Q: What does DD-r²SCAN give for a vanadium dopant on a Hf site in baddeleyite-type hafnium oxide (M_tot = 1 μ_B at q = 0, M_tot = 2 μ_B at q = -1) (remark: the host also self-traps holes; such values missed their lab check)?
A: The emission FWHM at 0 K for hole capture in charge state -1 is 0.53 eV.

Q: What does HSE06 hybrid DFT give for Se on C's site in 4H-SiC (P63mc) (on the hexagonal site of C, net spin 1 μB at charge +1 and 0 μB at charge 0) (remark: such values missed their lab check)?
A: The emission FWHM at 0 K for hole capture in charge state 0 is 0.47 eV.

Q: What does HISS give for N_Si in beta-silicon nitride (spin magnetic moments of 1 and 0 μB in charge states 0 and -1, respectively, metastable in charge state -1) (remark: such values missed their lab check)?
A: The photoluminescence linewidth at 0 K for recombination of a conduction-band electron with the defect in charge state 0 is 0.57 eV and the emission FWHM at 0 K for hole capture in charge state -1 is 0.56 eV.

Q: What does r2SCAN meta-GGA give for an Au_Si-Te_Si pair in Si (silicon) (M_tot = 2 μ_B at q = +1, M_tot = 1 μ_B at q = 0) (remark: the spin is unsure; such values missed their lab check)?
A: The emission FWHM at 0 K for hole capture in charge state 0 is 0.10 eV.